| compound | symmetry | functional | result |
|---|---|---|---|
| vanadium diphosphide | C2/m | r2SCAN | enthalpy of formation -0.66 eV atom⁻¹ |
| InGaTe | P2$_1$/m | r2SCAN+rVV10 | crystallographic density D$_x$ 6.07 g/cc; energy relative to competing phases 100 meV/atom; atomisation energy per atom 2.92 eV atom⁻¹; electronic density of states at the Fermi level N(E$_F$) 0.10 per eV per atom |